{"compound": "thermal atomic layer deposition of Mo on Mo(110) using MoCl₅, CH₃CH₂I and H₂, pulsed in that order", "system": "doses: 10 Pa for 2 s then 100 Pa for 10 s then 100 Pa for 10 s, with 5 s purges", "method": "a mean-field microkinetic model on optB88-vdW//rev-vdW-DF2 (worse than guessing on published processes)", "remark": "this model missed its lab check; no growth of Mo; that may be false, as this functional puts deposition too far uphill; not yet steady", "net Mo growth per cycle (400 °C) [atoms/nm²]": 0.060}